First-principles data

Crystal, System, Method, Remark, Result
surface step H2O* + O* → 2 OH* on the Rh(111) surface at a preadsorbed O coverage of 11.9 nm⁻², in-plane cell area 1.01 nm², RPBE//rev-vdW-DF2, not checked against measurements, "surface reaction energy ΔE, each adsorbate in its own cell 0.80 eV"
"loss of one H atom from adsorbed BH3 to the Ru(0001) surface, leaving BH2* and H*, at a fluorine precoverage of 11.8 atoms per nm²", in-plane cell area 1.02 nm², RPBE//rev-vdW-DF2, not checked against measurements, "surface reaction energy ΔE, each adsorbate in its own cell 0.07 eV"
Ge(111) with a monolayer of Cl (one on each outermost Ge atom), "etch step (*Ge)3GeCl + F(g) → (*Ge)2GeClF + *Ge• (F• breaking the Ge-Ge back bond), simulation cell of 1.25 nm²", r2SCAN+rVV10, not checked against measurements, relative energy of the product (separated reactants = 0) -2.33 eV
amorphous SiOₓ with x = 1.75 (modelled as Si40O70), "reaction Si-Si + HCl → Si-Cl + H-Si of one molecule with one Si-Si bond, at one 2.35 Å bond picked for a low transition state, with the attacked Si bonded to 3 O and 1 Si, and the leaving Si to 3 O and 1 Si at angles of 105°, 112° and 116° to the bond", rev-vdW-DF2 on r2SCAN+rVV10 geometries, the same calculation in r2SCAN+rVV10 missed its lab check on reaction energies; the glass is a bond-switching model, "energy change on reaction, starting from the free gas and the gas-free glass (negative when favoured) -0.20 eV"
clean GaP(110) slab, "etch step (*Cl)2(*PH)GaCl → the surface without it + GaCl3(g) (GaCl3 leaving; once the site has reacted with 3 HCl), surface area of 1.25 nm² per cell", ωB97M-V//r2SCAN+rVV10, not checked against measurements, reaction energy with the separated products as the final state 1.80 eV
"surface reaction Al(CH2CHCH2)(CH3)_ads → Al(CH2CHCH2)_ads + CH3_ads on Ni2Al3(10-11), Al termination", -, r2SCAN+rVV10//rev-vdW-DF2, this method puts whole depositions too far uphill, "surface reaction energy ΔE, each adsorbate in its own cell -0.11 eV"
CH3C* dissociation into CH3* and C* on Ir(100), -, rev-vdW-DF2, not checked against measurements, "surface reaction energy ΔE, each adsorbate in its own cell 0.39 eV"
HCOOH* → HCO* + OH* on CO-precovered Mo(110) (10.7 CO/nm²), in-plane cell area 1.12 nm², optB88-vdW//rev-vdW-DF2, not checked against measurements, "surface reaction energy ΔE, each adsorbate in its own cell -0.80 eV"
CHCC* dissociation into CH* + C2* on the nitrogen-terminated (10-11) surface of ε-TaN, -, rev-vdW-DF2, not checked against measurements, "surface reaction energy ΔE, each adsorbate in its own cell -0.74 eV"
dissociation of adsorbed MoO2Br2 into MoOBr2* and O* on Si-terminated Mo5Si3(110), -, RPBE//rev-vdW-DF2, this method puts whole depositions too far uphill, "surface reaction energy ΔE, each adsorbate in its own cell -1.03 eV"
"Al(CH3O)(CH3)2* splitting into Al(CH3)2* and CH3O* on the (110) facet of D0₂₃-ZrAl3, Al-terminated", -, RPBE//rev-vdW-DF2, this method puts whole depositions too far uphill, "surface reaction energy ΔE, each adsorbate in its own cell 0.09 eV"
the reaction H2* + Cl* → HCl* + H* on Al/Sc-terminated Al3Sc(111) precovered with 8.6 Cl per nm², 1.16 nm² cell, RPBE//rev-vdW-DF2, not checked against measurements, "surface reaction energy ΔE, each adsorbate in its own cell 0.56 eV"
reaction Hf(N(CH3)2)3Cp(NH)* → Hf(HN(CH3)2)(N(CH3)2)2CpN* on Hf/N-terminated HfN(100), -, rev-vdW-DF2, this method puts whole depositions too far uphill, "surface reaction energy ΔE, each adsorbate in its own cell 0.89 eV"
HF(a) → F(a) + H(a) dissociation step on the Pt(111) facet, -, optB88-vdW//rev-vdW-DF2, not checked against measurements, "surface reaction energy ΔE, each adsorbate in its own cell 0.53 eV"
reaction Ni(acac)* + H* → Ni* + Hacac* on Ni/Si-terminated NiSi(010) (axes b < a < c), "Hacac: acetylacetone (enol), acac: acetylacetonate", r2SCAN+rVV10//rev-vdW-DF2, this method puts whole depositions too far uphill, "surface reaction energy ΔE, each adsorbate in its own cell -0.39 eV"
"surface step Ti(CH3)Cl2* → TiCl2* + CH3* on silicon/titanium-terminated C54-TiSi2(131), cell axes a < b < c", -, RPBE//rev-vdW-DF2, this method puts whole depositions too far uphill, "surface reaction energy ΔE, each adsorbate in its own cell -0.07 eV"